We ran DFT-PBEsol on a Cd atom occupying a Cu lattice site in Sc<sub>4</sub>AgCu<sub>2</sub>Zn in No. 166 (sublattice concentration 1/8) and found that its ΔE<sub>sub</sub> is -0.09 eV.
We ran DFT (r2SCAN) on a vanadium atom occupying a Si lattice site (site 2 of 2) in silicon(IV) oxide (SiO<sub>2</sub>) in No. 72 (sublattice concentration 1/12) and found that its ΔE<sub>sub</sub> is 2.15 eV.
We ran r²SCAN+D3(BJ) on an Au atom occupying an In lattice site in chalcopyrite silver indium disulfide in No. 122 (sublattice concentration 1/8) (remark: doubtful: it includes the strain energy of another functional's geometry) and found that its ΔE<sub>sub</sub> is 3.26 eV.
We ran hybrid DFT (HSE06) on a Zn atom occupying an In lattice site in InGa<sub>2</sub>BAs<sub>4</sub> in No. 160 (sublattice concentration 1/4) and found that its ΔE<sub>sub</sub> is -0.16 eV.
When S substituting for P in YFe2GeP in I4mm (1 in 5) is calculated with DFT (LDA) (remark: doubtful: it includes the strain energy of another functional's geometry), the ΔE<sub>sub</sub> is 0.10 eV.
When a Si atom occupying a Cu lattice site in infinite-layer SrCuO<sub>2</sub> (sublattice concentration 1/8) is calculated with GAM (remark: doubtful: it includes the strain energy of another functional's geometry), the ΔE<sub>sub</sub> is -6.28 eV.
When Sb substituting for P in Sr3MgP in Pm-3m (1 in 8) is calculated with r²SCAN+SOC, the ΔE<sub>sub</sub> is 1.07 eV.
We ran r²SCAN+SOC on Br substituting for Se in Ga2Se2Te in I41md (1 in 16) (remark: doubtful: it includes the strain energy of another functional's geometry) and found that its ΔE<sub>sub</sub> is 1.37 eV.
When a Ge atom occupying a Te lattice site in B3 magnesium telluride (sublattice concentration 1/16) is calculated with DFT (r2SCAN), the ΔE<sub>sub</sub> is 4.35 eV.
When an I atom occupying a Se lattice site in Ag<sub>2</sub>CdSiS<sub>3</sub>Se in No. 8 (sublattice concentration 1/4) is calculated with DFT-PBEsol, the ΔE<sub>sub</sub> is 1.22 eV.
We ran DFT-PBEsol on Ti substituting for In in Cu2InAlS2Se2 in P1 (1 in 4) and found that its ΔE<sub>sub</sub> is -0.76 eV.
We ran DFT (r2SCAN) on a Nb atom occupying an In lattice site in cadmium indium oxide (CdIn<sub>2</sub>O<sub>4</sub>) in No. 141 (sublattice concentration 1/8) (remark: doubtful) and found that its ΔE<sub>sub</sub> is -1.16 eV.
We ran r²SCAN+D3(BJ) on a Sn atom occupying a Sb lattice site (next to 6 Te) in Sb<sub>4</sub>S<sub>3</sub>SeTe<sub>2</sub> in No. 8 (sublattice concentration 1/12) and found that its ΔE<sub>sub</sub> is -0.17 eV.
We ran SevenNet-l3i5+D3(BJ) (machine-learned potential) on S substituting for O (site 3 of 4) in K2CdP2O7 in C2/c (1 in 14) and found that its ΔE<sub>sub</sub> is 2.98 eV.
When a Cu atom occupying a Mg lattice site in Sr<sub>2</sub>MgZn in No. 160 (sublattice concentration 1/7) is calculated with DFT (r2SCAN), the ΔE<sub>sub</sub> is -0.21 eV.
We ran DFT (r2SCAN) on a Ru atom occupying a Ga lattice site in digallium pentatelluride (Ga<sub>2</sub>Te<sub>5</sub>) in No. 87 (sublattice concentration 1/8) and found that its ΔE<sub>sub</sub> is 2.33 eV.